Simulation summary

compound & symmetry & system & theory & result \\
\hline
MgZn$_{2}$N$_{2}$ & I$\bar{4}$m2, #119 & - & ensemble Monte Carlo (on r2SCAN's valleys corrected by HSE06) & average electron velocity over the first 50 nm at 300 kV/cm 3.20 10⁷ cm/s; electron drift velocity v$_{d}$ at E = 300 kV/cm 1.67 10⁷ cm/s \\
pyrite-type SnO2 & Pa-3 & - & ensemble Monte Carlo (on r2SCAN's valleys corrected by HSE06) & average electron velocity over the first 50 nm at 300 kV/cm 3.01 10⁷ cm/s; electron drift velocity v$_{d}$ at E = 300 kV/cm 2.81 10⁷ cm/s \\
HfSn$_{3}$O$_{8}$ & P2/m, #10 & bands: hse06, direction: fastest, kelvin: 300, field: 300, length: 50 & ensemble Monte Carlo (on r2SCAN's valleys corrected by HSE06) & average electron velocity over the first 50 nm at 300 kV/cm 2.07 10⁷ cm/s; Monte Carlo electron mobility along the field 280 cm²/(V s) \\